r²SCAN+rVV10 run on OH-terminated α-cristobalite SiO2(101) with 4.9 single Si-OH groups per nm², gain peak (mostly the O-H stretch of OH bonded to Si) in the infrared difference spectrum (after less before, reacting groups only, field normal to the surface, 20 cm-1 line width) of the step O-SiMe3* + SiCl4 → O-SiCl3* + SiMe3Cl (earlier: SiMe3(NMe2) binds at O-H and loses NMe2 as HNMe2), lateral cell size 1.6 nm² (remark: such values missed their lab check in r2SCAN+rVV10; the product may have lower forms) finished: harmonic normal-mode frequency = 3838 cm^-1
r²SCAN+rVV10 run on hydroxylated monoclinic HfO2(-111), with 2.3 terminal OH and 2.3 bridging OH per nm², band of the Mo-O stretch of OH bonded to Mo (one mode per cell) at the reacting site after the step O-MoO2Cl* + H2O → O-MoO2(OH)* + HCl (earlier: MoO2Cl2 binds at O-H and loses Cl as HCl), 1.3 nm² cell (remark: such values missed their lab check in r2SCAN+rVV10; the product may have lower forms) finished: harmonic normal-mode frequency = 724 cm^-1, harmonic frequency with H replaced by D = 705 cm^-1